First-principles data

r2SCAN+rVV10 predicts that CrSb₂S₆ (space group C2/m) has a F_vib including zero-point energy at 50 K of 38 meV per atom, a F_vib including zero-point energy at 100 K of 36 meV per atom, a F_vib including zero-point energy at 200 K of 21 meV per atom, a F_vib including zero-point energy at 298 K of -5 meV per atom, a F_vib including zero-point energy at 600 K of -124 meV per atom and a F_vib including zero-point energy at 1000 K of -340 meV per atom.